First-principles data

[PBEsol on HSE06 geometries] amorphous InGaZn₄O₇ capped with amorphous Al₂O₃, O vacancy with added S (charge +6; 0.9 Å into the amorphous Al2O3 from the interface; nearest its centre are S at 0.0 Å, O at 1.5 Å and O at 1.5 Å) in a stack (remark: atoms' shifts narrowly missed their lab check; one small model of the interface; includes a wider rearrangement of the stack; an unsure alignment; atoms move off their sites; the passivant doesn't stay bonded at the defect): initial-state contribution to the defect-induced O 1s binding-energy shift ΔEB of an individual atom 3.0 Å from the defect center (algebraically 2nd highest of 3 distinct shifts at that distance) = 1.10 eV, defect-induced initial-state O 1s binding-energy shift for one atom 3.0 Å from the defect center (highest value among 3 site types at that distance) = 1.21 eV, Zn 2p ΔBE due to the defect (initial state, single atom, r = 3.0 Å from the defect centre) = 1.58 eV, defect-induced Al 2p XPS binding energy shift in the initial-state approximation for the one atom of the lower-valued of 2 types located 3.0 Å from the center of the defect = 1.57 eV, change in Al 2p binding energy on introducing the defect (initial-state model, single atom, higher in value of 2 kinds of site 3.0 Å from the defect centre) = 1.88 eV, O 1s ΔBE due to the defect (initial state, single atom, r = 3.3 Å from the defect centre) = 1.83 eV
[PBEsol on HSE06 geometries] interface model of orthorhombic Hf₀.₅Zr₀.₅O₂(100) on a-SiO₂, O vacancy with 2 Al in place of Hf and Zr beside it (charge 0; 1.1 Å into the orthorhombic Hf0.5Zr0.5O2 from the interface; nearest its centre are O at 1.7 Å, Al at 2.1 Å and O at 2.1 Å) in a stack (remark: atoms' shifts narrowly missed their lab check; one small model of the interface; the alloy is an ordered stand-in): O 1s ΔBE due to the defect (initial state, single atom, r = 3.7 Å from the defect centre) = -0.57 eV, Si 2p ΔBE due to the defect (initial state, single atom, r = 3.7 Å from the defect centre) = 0.04 eV, O 1s ΔBE due to the defect (initial state, single atom, r = 3.8 Å from the defect centre) = -0.24 eV, O 1s ΔBE due to the defect (initial state, single atom, r = 4.4 Å from the defect centre) = -0.32 eV, Si 2p ΔBE due to the defect (initial state, single atom, r = 4.6 Å from the defect centre) = 0.06 eV, Zr 3d ΔBE due to the defect (initial state, single atom, r = 5.3 Å from the defect centre) = -0.43 eV
[PBEsol on HSE06 geometries] HfO2/SiO2 on Si(110), interstitial H (charge -1; 0.3 Å into the amorphous HfO2 from the SiO2/HfO2 interface nearest the channel's lower face; nearest its centre are H at 0.0 Å, Hf at 1.8 Å and O at 2.3 Å) in a stack (remark: atoms' shifts narrowly missed their lab check; one small model of the interface): O 1s ΔBE due to the defect (initial state, single atom, r = 2.9 Å from the defect centre) = -0.26 eV, O 1s ΔBE due to the defect (initial state, single atom, r = 3.0 Å from the defect centre) = -0.20 eV, O 1s ΔBE due to the defect (initial state, single atom, r = 3.1 Å from the defect centre) = -0.27 eV, O 1s ΔBE due to the defect (initial state, single atom, r = 3.2 Å from the defect centre) = -0.27 eV, Hf 4f ΔBE due to the defect (initial state, single atom, r = 3.3 Å from the defect centre) = -0.22 eV, Si 2p ΔBE due to the defect (initial state, single atom, r = 3.3 Å from the defect centre) = -0.40 eV